DFT results

Crystal, Space group, System, Functional, Remark, W_sep(with H) − W_sep(pure) per H atom for rigid cleavage [eV], Rigid-block cohesive strength estimated at the separation of maximum traction in r2SCAN [GPa], Relative change in cohesive strength vs. the pure crystal (estimated at the r2SCAN peak-stress separation) [%]
TiN, "Fm-3m, #225", "cleavage fracture along a (100) sheet of H_i defects, areal density of H 2.79 per nm² (1 every 4 planar primitive cells), neutral cell, cut across a 2.12 Å interlayer gap, mixed Ti/N termination on each face", RPBE on rescaled r2SCAN geometries, not checked against measurements, -0.92, 22.9, -15.0